Calculated properties

crystal; space group; system; theory; result
Pm-3m PbTiO3(110) on Ia-3 La2O3(110); -; -; r2SCAN+rVV10; interface dipole barrier 1.47 eV
Sc3TiPd4; I4/mmm; -; r2SCAN; A^U 0.53
SrAg3Au; Cmcm; 197Au Mössbauer spectrum; r2SCAN; "quadrupole splitting ΔEQ of Au -2.83 mm/s; electric field gradient (EFG) Vzz at gold nuclei -26.6 ×10²¹ V/m²; quadrupole asymmetry parameter for gold 0.00"
InxAl1−xP (x = 0.5625)–AlAs1−xPx (x = 0.125) heterointerface on a (001) In0.5625Al0.4375P substrate; -; -; HSE06+SOC; conduction band offset Ec(second layer) − Ec(first layer) -0.218 eV